Formula; Case; Theory; Remark; Result
amorphous In-Ga-Zn oxide (In:Ga:Zn = 1:1:4); "O atom (bonded to 1 In and 3 Zn; 3.79 Å from the defect) at an O vacancy with one H 2.9 Å away (charge -1; as H on metal; the missing O was bonded to 4 Zn; the metals nearest to the vacant site are Zn at 1.1 Å, Zn at 1.6 Å, Zn at 2.2 Å, Zn at 3.2 Å and Zn at 3.3 Å)"; DFT (r2SCAN); "such values missed their lab check; a learned potential made the glass; metals trap two of the electrons, and in HSE06 such forms are almost never as stable as charge +1; includes a lasting rearrangement of the glass"; "quadrupole coupling C_Q of ¹⁷O -1.24 MHz; field-gradient asymmetry η 0.52"
amorphous indium gallium zinc oxide with an atomic ratio of In:Ga:Zn = 1:4:1; "O atom (bonded to 1 In and 2 Ga; 2.71 Å from the defect) at an O vacancy holding one H (charge -1; as H on metal; the missing O was bonded to 3 Ga; nearest metals Ga at 1.6 Å, Ga at 1.7 Å, Ga at 2.1 Å, Ga at 3.4 Å and Ga at 3.5 Å)"; DFT (r2SCAN); "such values missed their lab check; a learned potential made the glass; metals trap two of the electrons, and in HSE06 such forms are almost never as stable as charge +1"; "quadrupole coupling C_Q of ¹⁷O 3.64 MHz; field-gradient asymmetry η 0.14"
amorphous-phase In2O3; "O atom (bonded to 3 In; 3.46 Å from the defect) at interstitial H (charge +1; as a hydroxyl; nearest metals In at 2.6 Å, In at 2.7 Å, In at 3.1 Å, In at 3.3 Å and In at 3.4 Å)"; LAK on r2SCAN geometries; "such values missed their lab check; a learned potential made the glass; includes a lasting rearrangement of the glass"; quadrupole coupling C_Q of ¹⁷O 3.81 MHz
amorphous indium gallium zinc oxide with an atomic ratio of In:Ga:Zn = 2:1:2; "O atom (bonded to 1 Ga and 2 Zn; 2.73 Å from the defect) at an O vacancy with one H 2.2 Å away (charge -1; as H on metal; the missing O was bonded to 2 In and 1 Zn; the metals nearest to the vacant site are Zn at 1.7 Å, In at 2.0 Å, In at 2.4 Å, Zn at 2.9 Å and Ga at 3.5 Å)"; DFT (r2SCAN); "such values missed their lab check; a learned potential made the glass; metals trap two of the electrons, and in HSE06 such forms are almost never as stable as charge +1"; "quadrupole coupling C_Q of ¹⁷O 3.87 MHz; field-gradient asymmetry η 0.58"
amorphous Ga-Zn mixed oxide with a molar Ga-to-Zn ratio of 1:5; "O atom (bonded to 1 Ga and 3 Zn; to 1 Ga and 2 Zn without the defect; 3.70 Å from the defect) at an O vacancy holding one H (charge +1; as H on metal; the missing O was bonded to 1 Ga and 3 Zn; nearest metals Ga at 1.7 Å, Zn at 2.0 Å, Zn at 2.3 Å, Zn at 2.4 Å and Zn at 3.4 Å)"; DFT (r2SCAN); "such values missed their lab check; a learned potential made the glass"; "quadrupole coupling C_Q of ¹⁷O -1.39 MHz; field-gradient asymmetry η 0.39"
amorphous indium gallium zinc oxide with an atomic ratio of In:Ga:Zn = 1:3:6; O atom (bonded to 3 In at 2.09 to 2.28 Å), pristine, quenched model 8; LAK on r2SCAN geometries; "such values missed their lab check; a learned potential made the glass"; quadrupole coupling C_Q of ¹⁷O 4.95 MHz
amorphous In-Zn mixed oxide with a molar In-to-Zn ratio of 2:1; O atom (bonded to 3 In and 1 Zn at 1.94 to 2.23 Å), pristine, quenched model 5; LAK on r2SCAN geometries; "such values missed their lab check; a learned potential made the glass"; quadrupole coupling C_Q of ¹⁷O -1.55 MHz
amorphous In-Ga mixed oxide with a molar In-to-Ga ratio of 1:2; "O atom (neighbours Ga at 1.84 Å (which has 4 O), Ga at 1.89 Å (4 O), In at 2.35 Å (6 O), In at 2.54 Å (3 O); 3.66 Å from the defect) at an O vacancy holding one H (charge -1; as H on metal; the missing O was bonded to 1 In and 3 Ga; nearest metals Ga at 1.7 Å, Ga at 1.9 Å, Ga at 2.2 Å, In at 2.5 Å and Ga at 3.4 Å)"; LAK on r2SCAN geometries; "such values missed their lab check; a learned potential made the glass; it may ionize in a larger cell; metals trap two of the electrons, and in HSE06 such forms are almost never as stable as charge +1"; "quadrupole coupling C_Q of ¹⁷O -4.51 MHz; field-gradient asymmetry η 0.46"
amorphous indium gallium zinc oxide with an atomic ratio of In:Ga:Zn = 4:1:1; "O atom (bonded to 2 In and 1 Ga; 3.11 Å from the defect) (the higher in coupling of 2 such) at an O vacancy (charge +2; the missing O was bonded to 3 In; nearest metals In at 2.3 Å, In at 2.5 Å, In at 2.8 Å, In at 3.0 Å and In at 3.1 Å)"; LAK on r2SCAN geometries; "such values missed their lab check; a learned potential made the glass"; quadrupole coupling C_Q of ¹⁷O 5.30 MHz
amorphous indium gallium zinc oxide with an atomic ratio of In:Ga:Zn = 2:3:1; O atom (bonded to 2 In, 1 Ga and 1 Zn at 1.86 to 2.39 Å), pristine, quenched model 4; r2SCAN with semicore states; "such values missed their lab check; a learned potential made the glass"; quadrupole coupling C_Q of ¹⁷O 3.53 MHz
amorphous In-Zn mixed oxide with a molar In-to-Zn ratio of 1:3; "O atom (bonded to 4 Zn; to 5 Zn without the defect; 2.19 Å from the defect) at an O vacancy (charge +2; the missing O was bonded to 4 Zn; nearest metals Zn at 1.9 Å, Zn at 2.1 Å, Zn at 2.4 Å, Zn at 2.9 Å and Zn at 2.9 Å)"; LAK on r2SCAN geometries; "such values missed their lab check; a learned potential made the glass"; quadrupole coupling C_Q of ¹⁷O 2.45 MHz
amorphous In-Ga mixed oxide with a molar In-to-Ga ratio of 3:1; "O atom (bonded to 3 In; 2.14 Å from the defect) at interstitial H (charge +1; as a hydroxyl; nearest metals In at 2.5 Å, In at 2.7 Å, In at 2.9 Å, In at 3.0 Å and In at 3.1 Å)"; HSE06 on r2SCAN geometries; "such values missed their lab check; a learned potential made the glass"; quadrupole coupling C_Q of ¹⁷O 4.22 MHz
amorphous In-Ga oxide (In:Ga = 1:5); O atom (bonded to 1 In and 2 Ga at 1.82 to 2.08 Å) (the higher in coupling of 2 such), defect-free, quenched sample 5; LAK on r2SCAN geometries; "such values missed their lab check; a learned potential made the glass"; quadrupole coupling C_Q of ¹⁷O 4.85 MHz
amorphous Ga-Zn mixed oxide with a molar Ga-to-Zn ratio of 1:1; "O atom (bonded to 1 Ga and 2 Zn; 2.60 Å from the defect) at an O vacancy with one H 2.8 Å away (charge -1; as H on metal; the missing O was bonded to 2 Ga and 1 Zn; the metals nearest to the vacant site are Ga at 1.5 Å, Zn at 1.9 Å, Ga at 2.1 Å, Zn at 3.3 Å and Ga at 3.4 Å)"; DFT (r2SCAN); "such values missed their lab check; a learned potential made the glass; metals trap two of the electrons"; "quadrupole coupling C_Q of ¹⁷O 5.92 MHz; field-gradient asymmetry η 0.70"
amorphous Ga-Zn oxide (Ga:Zn = 2:1); "O atom (bonded to 3 Ga; 3.05 Å from the defect) at an O vacancy holding two H (charge 0; as two H on metals; the missing O was bonded to 2 Ga and 1 Zn; nearest metals Ga at 2.0 Å, Zn at 2.0 Å, Ga at 2.3 Å, Ga at 3.2 Å and Ga at 3.2 Å)"; HSE06 on r2SCAN geometries; "such values missed their lab check; a learned potential made the glass; the sign means little, as η is near 1"; quadrupole coupling C_Q of ¹⁷O -4.84 MHz
InGaZnO4 (amorphous, quench rate = 3 K/ps); "O atom (bonded to 2 Ga and 1 Zn; 2.67 Å from the defect) at an O vacancy with one H 2.2 Å away (charge -1; as H on metal; the missing O was bonded to 2 Ga and 1 Zn; the metals nearest to the vacant site are Ga at 1.6 Å, Ga at 1.6 Å, Zn at 2.1 Å, Ga at 3.2 Å and Zn at 3.4 Å)"; HSE06 on r2SCAN geometries; "such values missed their lab check; a learned potential made the glass; metals trap two of the electrons, and in HSE06 such forms are almost never as stable as charge +1"; quadrupole coupling C_Q of ¹⁷O 5.31 MHz
amorphous In-Ga-Zn oxide (In:Ga:Zn = 2:1:3); O atom (bonded to 1 In, 1 Ga and 2 Zn at 1.93 to 2.30 Å), defect-free, quenched sample 5; LAK on r2SCAN geometries; "such values missed their lab check; a learned potential made the glass"; quadrupole coupling C_Q of ¹⁷O -1.87 MHz
amorphous indium gallium zinc oxide with an atomic ratio of In:Ga:Zn = 2:1:1; "O atom (bonded to 1 In, 1 Ga and 1 Zn; 3.76 Å from the defect) at an O vacancy holding one H (charge -1; as H on metal; the missing O was bonded to 3 In and 1 Zn; nearest metals In at 1.8 Å, In at 2.1 Å, Zn at 2.2 Å, In at 2.3 Å and Ga at 3.2 Å)"; HSE06 on r2SCAN geometries; "such values missed their lab check; a learned potential made the glass; it may ionize in a larger cell; metals trap two of the electrons, and in HSE06 such forms are almost never as stable as charge +1; the sign means little, as η is near 1"; quadrupole coupling C_Q of ¹⁷O 5.03 MHz
amorphous indium gallium zinc oxide with an atomic ratio of In:Ga:Zn = 3:1:1; "O atom (neighbours Ga at 1.87 Å (which has 4 O), In at 2.04 Å (5 O), In at 2.04 Å (4 O); 2.4 Å from the defect) at an O vacancy holding one H (charge +1; as H on metal; the missing O was bonded to 4 In; nearest metals In at 2.1 Å, In at 2.3 Å, In at 2.3 Å, In at 2.5 Å and In at 3.1 Å)"; LAK on r2SCAN geometries; "such values missed their lab check; a learned potential made the glass"; "quadrupole coupling C_Q of ¹⁷O 5.01 MHz; field-gradient asymmetry η 0.38"
amorphous In-Zn mixed oxide with a molar In-to-Zn ratio of 1:1; "O atom (bonded to 2 In and 1 Zn; to 3 In and 1 Zn without the defect; 3.64 Å from the defect) at interstitial H (charge -1; as H on metal; nearest metals Zn at 1.6 Å, In at 2.0 Å, Zn at 2.4 Å, Zn at 2.7 Å and Zn at 3.1 Å)"; LAK on r2SCAN geometries; "such values missed their lab check; a learned potential made the glass; usually not the lowest form at this charge; includes a lasting rearrangement of the glass"; quadrupole coupling C_Q of ¹⁷O -2.51 MHz
amorphous Ga2O3; "O atom (bonded to 3 Ga; 2.92 Å from the defect) at an O vacancy (charge +2; the missing O was bonded to 3 Ga; nearest metals Ga at 1.9 Å, Ga at 2.2 Å, Ga at 2.9 Å, Ga at 3.0 Å and Ga at 3.2 Å)"; LAK on r2SCAN geometries; "such values missed their lab check; a learned potential made the glass; includes a lasting rearrangement of the glass"; quadrupole coupling C_Q of ¹⁷O 5.34 MHz
amorphous Ga-Zn mixed oxide with a molar Ga-to-Zn ratio of 5:1; "O atom (bonded to 3 Ga; 2.81 Å from the defect) at interstitial H (charge -1; as H on metal; nearest metals Ga at 1.5 Å, Ga at 2.5 Å, Ga at 2.8 Å, Ga at 2.9 Å and Ga at 2.9 Å)"; LAK on r2SCAN geometries; "such values missed their lab check; a learned potential made the glass; usually not the lowest form at this charge; includes a lasting rearrangement of the glass"; quadrupole coupling C_Q of ¹⁷O 5.41 MHz
amorphous In-Ga oxide (In:Ga = 2:1); O atom (bonded to 4 In at 2.09 to 2.52 Å), defect-free, quenched sample 3; r2SCAN with semicore states; "such values missed their lab check; a learned potential made the glass"; quadrupole coupling C_Q of ¹⁷O 3.34 MHz
amorphous indium gallium zinc oxide with an atomic ratio of In:Ga:Zn = 1:3:2; "O atom (bonded to 3 Ga; 2.90 Å from the defect) at an O vacancy (charge 0; the missing O was bonded to 1 In and 2 Ga; nearest metals Ga at 1.8 Å, In at 1.8 Å, Ga at 2.8 Å, Ga at 3.3 Å and Zn at 3.3 Å)"; LAK on r2SCAN geometries; "such values missed their lab check; a learned potential made the glass"; quadrupole coupling C_Q of ¹⁷O 4.71 MHz